Calculations on the surface reaction CH3NHCH_ads → CH3NHC_ads + H_ads on single-crystal Mo(110) with rev-vdW-DF2 yield a length of the breaking C-H bond in the transition state of 1.61 Å, a TS imaginary mode frequency with a frozen slab (absolute value) of 868 cm^-1, a net Bader charge of the adsorbate at the transition state of -0.85 e and a change in forward activation energy on including zero-point energy of -0.12 eV.